First-principles data

r²SCAN + spin-orbit coupling predicts that free holes in CsRb2PdF5 in #127 (remark: The holes are so heavy that they may hop rather than move in bands, which the calculation assumes) has a Seebeck coefficient at 900 K (doping 1e+18 per cm³) of 895 μV/K, a Seebeck coefficient at 900 K (doping 1e+19 per cm³) of 700 μV/K, a Seebeck coefficient at 900 K (doping 1e+20 per cm³) of 502 μV/K and a Seebeck coefficient at 900 K (doping 1e+21 per cm³) of 303 μV/K.
HSE06 + spin-orbit coupling predicts that holes in CaCdPb in P-62m has a Seebeck coefficient at 600 K (doping 1e+18 per cm³) of -49 μV/K, a Seebeck coefficient at 600 K (doping 1e+19 per cm³) of -49 μV/K, a Seebeck coefficient at 600 K (doping 1e+20 per cm³) of -51 μV/K and a Seebeck coefficient at 600 K (doping 1e+21 per cm³) of -1 μV/K.